1. HF on α-cristobalite SiO2(101) with 4.9 Si-CH3/nm², undissociated, 0.61 molecules/nm²: rev-vdW-DF2//r2SCAN+rVV10 (remark: not checked against measurements) adsorption energy (negative if bound) -0.40 eV
2. SF6 on Si(111) terminated by one CH3 group per surface Si atom, undissociated, 0.87 molecules/nm²: rev-vdW-DF2//r2SCAN+rVV10 (remark: not checked against measurements) adsorption energy (negative if bound) -0.15 eV
3. RuCp2 adsorbed on bare monoclinic HfO2(-111), coverage 0.76 per nm², intact: RPA+rSE@PBEsol//r2SCAN+rVV10 (remark: not checked against measurements) adsorption energy (negative if bound) -0.94 eV
4. HfCl4 adsorbed on fluorinated α-Al2O3(0001), with 15.3 bridging F per nm², coverage 0.73 per nm², intact: HSE06-D3//r2SCAN+rVV10 (remark: not checked against measurements) adsorption energy (negative if bound) -0.54 eV